DFT results

| formula | symmetry | case | method | remark | specific surface energy [J m-2] |
|---|---|---|---|---|---|
| Ti3BO | Pnma | (100) surface | GGA-PBEsol | - | 2.65 |
| hexagonal Lu2MnO3(CN2) | P-6m2, no. 187 | (10-10) face | r²SCAN+rVV10 | - | 1.13 |
| rhombohedral LuFe2CrO6 | R3, no. 146 | (0001) face | r²SCAN+U | - | 1.38 |
| pyrochlore Gd2Hf2O7 | - | (111) face | r²SCAN | - | 1.17 |
| orthorhombic V2NiCuSi2 | Pmn21, no. 31 | (111) face | r²SCAN | - | 2.31 |
| orthorhombic MnGa | Pmma, no. 51 | (100) face | r²SCAN | - | 1.07 |
| orthorhombic RbCdInBi2 | Cmme, no. 67 | (131) face | r²SCAN | - | 0.23 |
| Ti3MoMn6Al2 | P3m1 | (01-13) surface | r²SCAN | - | 2.09 |
| cubic Ca21Bi8Br18 | Fm-3m, no. 225 | (210) face | r²SCAN | perhaps lowered by a distortion | 0.42 |
| monoclinic KSbTe2 | C2/c, no. 15 | (110) face | r²SCAN+rVV10 | - | 0.21 |
| hexagonal GdBrF | P63mc, no. 186 | (10-13) face | r²SCAN+rVV10 | may be polar | 0.41 |
| monoclinic YCuS2 | P21/c, no. 14 | (11-1) face | r²SCAN | - | 0.58 |
| melilite-type Sr2MgSi2O7 | - | (001) face | r²SCAN | - | 1.17 |
| hexagonal Mn2Fe3Ge | P63/mmc, no. 194 | (0001) face | r²SCAN | - | 1.98 |
| rhombohedral MoRe7Fe4 | R3m, no. 160 | (01-12) face | r²SCAN | - | 2.95 |
| tetragonal MgVSiO4 | P4122, no. 91 | (001) face | r²SCAN | may be polar | 1.67 |
| monoclinic YSc3O6 | P21/m, no. 11 | (30-1) face | r²SCAN | - | 1.20 |
| tetragonal Co3Ni4Pt | P4/mmm, no. 123 | (113) face | r²SCAN | - | 2.22 |
| monoclinic Cu3HgS8 | C2/m, no. 12 | (001) face | r²SCAN+rVV10 | - | 0.47 |
| rhombohedral Pb2PoS | R-3m, no. 166 | (10-17) face | r²SCAN+rVV10 | - | 0.43 |
| triclinic KLiLa5MoTc4O18 | P1, no. 1 | (001) face | r²SCAN | may be polar | 1.21 |
| Ta2NbCo9 | P-3m1 | (0001) surface | r²SCAN | - | 2.53 |
| PdF4 | Fdd2 | (101) surface | r²SCAN | may be polar | 0.41 |
| tetragonal Zr8TaN9 | I4/mmm, no. 139 | (001) face | r²SCAN | - | 1.50 |
| tetragonal Li4Pm2TlIn | P4/mmm, no. 123 | (112) face | r²SCAN+rVV10 | - | 1.05 |
| monoclinic Zr4PtSi4 | C2/m, no. 12 | (11-2) face | r²SCAN | - | 1.85 |
| tetragonal PaCo2 | I41/amd, no. 141 | (110) face | r²SCAN | perhaps lowered by a distortion | 1.24 |
| tetragonal NiPd2Ag | P4/mmm, no. 123 | (001) face | r²SCAN | - | 1.31 |
| Fe4Rh3Pd | P4/mmm | (110) surface | r²SCAN | - | 1.92 |
| monoclinic TlGaSe2 | C2/c, no. 15 | (001) face | r²SCAN | - | 0.13 |
| monoclinic Mg3In4Te9 | C2, no. 5 | (001) face | r²SCAN+rVV10 | - | 0.48 |
| rhombohedral La2Ni17 | R-3m, no. 166 | (10-11) face | r²SCAN | - | 1.77 |